How well do first-principles methods describe Ba3Ge2O4Te3 (R3m)?

Density
- calculated, r2SCAN: 5.24 g/cm³
- calculated, r2SCAN+rVV10: 5.35 g/cm³
- calculated, HSEsol: 5.45 g/cm³
- expt.: 5.366 g/cm³ (trigonal, X-ray density)

Band gap
- calculated, G0W0 from r2SCAN, by G0W0 to which the spectrum is moved: 3.11 eV
- calculated, HSE06: 2.10 eV
- calculated, r2SCAN: 1.54 eV
- calculated, DD-r2SCANH with spin-orbit coupling: 2.91 eV
- calculated, HSEsol: 2.38 eV
- calculated, r2SCAN+rVV10: 1.83 eV
- calculated, G0W0 from r2SCAN: 3.11 eV
- expt.: 2.08 eV (trigonal)